Computed values

| Crystal | Symmetry | System | Theory | Remark | Magnetic moment [μB/atom] |
|---|---|---|---|---|---|
| Mo2Ru3Ni | P-6m2 | - | HSE06 | - | 0.17 |
| TaVO4(010) surface | P2_1/c | 4.7 Å film | PBEsol | - | 0.33 |
| FeCo5 | P4/mmm | - | r2SCAN | - | 1.94 |
| OsBaF6(11-20) surface | R-3 | 7.5 Å film | HSE06 | - | 0.25 |
| SnPdGd | P-62m | - | HSE06 | - | 2.40 |
| FeMnBaAs2(100) surface | I-4m2 | 3.9 Å film | r2SCAN | doubtful | 1.39 |
| Fe2LaSi | - | (11-20)-cut slab, about 8 Å thick (on the ordered crystal's own axes) | HSE06 | - | 1.18 |
| Al2Ni2PtCo | P4mm | - | HSE12s | - | 0.36 |
| beta-Ni2P2O7(110) surface | - | 14.9 Å film | HSE06 | not the ground state | 0.36 |
| Ni2PtCo | I4/mmm | - | r2SCAN | - | 0.96 |
| MnSe(11-20) surface | P6_3/mmc | 9.4 Å film | LDA | not the ground state | 1.80 |
| AgMnBr3 | C2/m | (110) surface, 11.5 Å film | PBEsol | - | 1.00 |